r2SCAN gives Co4Ni [Immm] a magnetic moment per atom of 1.6 μB/atom.

r2SCAN predicts that Cr<sub>2</sub>TeO<sub>6</sub> (0 0 1) [P4<sub>2</sub>/mnm] (9.1 Å film) has a magnetic moment per atom of 0.4 μB/atom.

OFR2 gives Co<sub>8</sub>Fe<sub>4</sub>SiGe<sub>3</sub> [Pm-3m] a magnetic moment per atom of 1.4 μB/atom.

HISS gives Cu<sub>2</sub>Ge<sub>3</sub>O<sub>8</sub> (1 1 0) [C2/m] (9.7 Å film) (remark: not the ground state) a magnetic moment per atom of 0.2 μB/atom.